WC run on Li2MnN2 in P-3m1 finished: maximum site-projected spin moment = 2.733 Bohr magnetons